{"compound": "magnesium tetraboride", "space_group": "No. 62", "experimental value": "density 2.495 g/cm³ (pycnometry)", "method": "DFT-r2SCAN", "density [g/cm³]": 2.53, "energy above competing phases [meV/atom]": -5, "cohesive energy [eV/atom]": 5.45}
{"compound": "Cd4Al6O13", "space_group": "R-3", "method": "DFT-r2SCAN", "density [g/cm³]": 4.91, "energy above competing phases [meV/atom]": 79, "cohesive energy [eV/atom]": 5.24}
{"compound": "magnesium aluminium oxide", "space_group": "No. 63", "experimental value": "MgAl2O4 (Fd-3m): cohesive energy 6.101 eV per atom; MgAl2O4 (spinel, Fd-3m): density 3.6 g/cm³ (296 K)", "method": "DFT-r2SCAN", "density [g/cm³]": 3.96, "energy above competing phases [meV/atom]": 97, "cohesive energy [eV/atom]": 6.05}
{"compound": "CuErOS", "space_group": "No. 166", "method": "DFT-r2SCAN", "density [g/cm³]": 7.74, "energy above competing phases [meV/atom]": 24}
{"compound": "WZnN2", "space_group": "No. 186", "method": "DFT-r2SCAN", "density [g/cm³]": 10.95, "energy above competing phases [meV/atom]": 28, "cohesive energy [eV/atom]": 5.17}
{"compound": "Fe4BSb2", "space_group": "I4/mcm", "method": "DFT-r2SCAN", "density [g/cm³]": 7.88, "energy above competing phases [meV/atom]": 132, "cohesive energy [eV/atom]": 4.25, "states at Fermi level [per eV per atom]": 0.58}
{"compound": "La3S2F2", "space_group": "No. 166", "method": "DFT-r2SCAN", "density [g/cm³]": 5.68, "cohesive energy [eV/atom]": 5.81, "states at Fermi level [per eV per atom]": 0.631}
{"compound": "Ga2Rh3Nb", "space_group": "No. 11", "method": "DFT-r2SCAN", "density [g/cm³]": 10.40, "energy above competing phases [meV/atom]": 25, "cohesive energy [eV/atom]": 5.41, "states at Fermi level [per eV per atom]": 0.32}
{"compound": "YBa31O31N", "space_group": "No. 12", "method": "DFT-PBEsol", "density [g/cm³]": 6.14, "energy above competing phases [meV/atom]": 21}
{"compound": "RhCoGe2", "space_group": "No. 4", "method": "DFT-r2SCAN", "density [g/cm³]": 9.45, "energy above competing phases [meV/atom]": 98, "cohesive energy [eV/atom]": 4.71}
{"compound": "AlSc", "space_group": "No. 221", "method": "DFT-PBEsol", "density [g/cm³]": 3.17, "states at Fermi level [per eV per atom]": 0.53}
{"compound": "BeCa2As2", "space_group": "No. 72", "method": "r²SCAN+rVV10", "density [g/cm³]": 3.68, "energy above competing phases [meV/atom]": -53, "cohesive energy [eV/atom]": 4.02}
{"compound": "In2Mg3Cl8", "space_group": "No. 194", "method": "r²SCAN+rVV10", "density [g/cm³]": 2.83, "energy above competing phases [meV/atom]": 45, "cohesive energy [eV/atom]": 3.44}
{"compound": "Mg5Sc", "space_group": "No. 164", "method": "DFT-r2SCAN", "density [g/cm³]": 2.03, "energy above competing phases [meV/atom]": 16, "cohesive energy [eV/atom]": 2.10, "states at Fermi level [per eV per atom]": 0.67}
{"compound": "Ir2Nd2BaH12Te", "space_group": "No. 12", "method": "DFT-r2SCAN", "density [g/cm³]": 6.88, "energy above competing phases [meV/atom]": 10}
{"compound": "In4Ni7Ge3", "space_group": "No. 175", "method": "DFT-r2SCAN", "density [g/cm³]": 8.17, "energy above competing phases [meV/atom]": 79, "cohesive energy [eV/atom]": 4.01, "states at Fermi level [per eV per atom]": 0.52}
{"compound": "Ba2TlF5", "space_group": "No. 8", "method": "r²SCAN+rVV10", "density [g/cm³]": 5.80, "cohesive energy [eV/atom]": 5.00}
{"compound": "Ni5Ge", "space_group": "Cmme", "method": "DFT-r2SCAN", "density [g/cm³]": 9.32, "energy above competing phases [meV/atom]": 41, "cohesive energy [eV/atom]": 4.65, "states at Fermi level [per eV per atom]": 0.95}
{"compound": "Ti7B4O3", "space_group": "Immm", "method": "DFT-r2SCAN", "density [g/cm³]": 5.01, "energy above competing phases [meV/atom]": 27, "cohesive energy [eV/atom]": 6.42, "states at Fermi level [per eV per atom]": 0.42}
{"compound": "V6Sc4C9", "space_group": "No. 10", "method": "DFT-r2SCAN", "density [g/cm³]": 4.90, "energy above competing phases [meV/atom]": 92, "cohesive energy [eV/atom]": 6.49, "states at Fermi level [per eV per atom]": 0.28}
{"compound": "GeTa2O6", "space_group": "C2/c", "method": "r²SCAN+rVV10", "density [g/cm³]": 7.87, "energy above competing phases [meV/atom]": 25, "cohesive energy [eV/atom]": 6.93}
{"compound": "ScNiBa2GeO3", "space_group": "No. 129", "method": "r²SCAN+rVV10", "density [g/cm³]": 5.88, "energy above competing phases [meV/atom]": -22, "cohesive energy [eV/atom]": 5.79, "states at Fermi level [per eV per atom]": 0.15}
{"compound": "AlPtNi4Co4", "space_group": "No. 65", "method": "DFT-r2SCAN", "density [g/cm³]": 10.11, "cohesive energy [eV/atom]": 4.89, "states at Fermi level [per eV per atom]": 0.65}
{"compound": "LiNaCN2", "space_group": "No. 129", "method": "r²SCAN+rVV10", "density [g/cm³]": 1.93, "cohesive energy [eV/atom]": 4.72}
{"compound": "Pt3Ni5W4", "space_group": "No. 3", "method": "DFT-r2SCAN", "density [g/cm³]": 16.70, "energy above competing phases [meV/atom]": 32, "cohesive energy [eV/atom]": 6.17, "states at Fermi level [per eV per atom]": 0.57}
{"compound": "MoGa3Al", "space_group": "R-3m", "method": "r²SCAN+rVV10", "density [g/cm³]": 5.58, "energy above competing phases [meV/atom]": 70, "cohesive energy [eV/atom]": 3.90}
{"compound": "TiGeSi", "space_group": "No. 43", "method": "DFT-r2SCAN", "density [g/cm³]": 5.53, "energy above competing phases [meV/atom]": 97, "cohesive energy [eV/atom]": 4.83, "states at Fermi level [per eV per atom]": 0.36}
{"compound": "CsLaIr4Ge2Si2", "space_group": "P4mm", "method": "DFT-r2SCAN", "density [g/cm³]": 9.58, "energy above competing phases [meV/atom]": 74, "cohesive energy [eV/atom]": 5.72, "states at Fermi level [per eV per atom]": 0.39}
{"compound": "Co3CrTi2Sb3", "space_group": "No. 44", "method": "DFT-PBEsol", "density [g/cm³]": 7.83, "energy above competing phases [meV/atom]": 85, "states at Fermi level [per eV per atom]": 0.36}
{"compound": "Ti2TaC2N", "space_group": "P-3m1", "method": "DFT-r2SCAN", "density [g/cm³]": 8.48, "energy above competing phases [meV/atom]": 14, "cohesive energy [eV/atom]": 7.46, "states at Fermi level [per eV per atom]": 0.33}
{"compound": "Zr24RuW7N48", "space_group": "Cm", "method": "DFT-r2SCAN", "density [g/cm³]": 7.10, "cohesive energy [eV/atom]": 6.68}
{"compound": "plumbous oxide", "space_group": "No. 186", "experimental value": "PbO (litharge, tetragonal, P4/nmm): density 9.334 g/cm³ (X-ray); PbO (phase not stated): cohesive energy 661.5 kJ/mol (298.15 K, atomisation enthalpy at 298 K)", "method": "DFT-r2SCAN", "density [g/cm³]": 8.60, "energy above competing phases [meV/atom]": 271, "cohesive energy [eV/atom]": 3.81}